| Formula | Symmetry | Theory | Remark | ΔHf [eV per atom] |
|---|---|---|---|---|
| TiCoAgAl | P4mm | HSE06 | doubtful: it includes the strain energy of another functional's geometry | -0.12 |